At the r2SCAN level, hydrogen on oxygen's site in a stack of monoclinic HfO2(001) sandwiched between TiN(111) electrodes (2.0 Å from the outermost electrode layer at interface 1, site with 2 Hf + 1 Ti nearest neighbours, areal density 6.3×10¹³ cm⁻²) (remark: one site in one model; not checked against measurements) shows an E_f(EF,electrode) relative to molecular H2 and molecular O2 of 5.03 eV.